Formula & Symmetry & Functional & Electron density-of-states effective mass [mₑ] & Conduction band effective density of states N_c at 300 K [per cm³] & ΔE to next CB (same spin) [eV] & Separation between the spin-up and spin-down conduction band minima [eV] & Valence-band hole effective mass [mₑ] & Density-of-states mass m_d* for holes [mₑ] \\
\hline
In2O7V2 & Fd-3m, #227 & r2SCAN+U & 0.65 & 1.3e+19 & 0.00 & 0.11 & 3.8 & 6.9 \\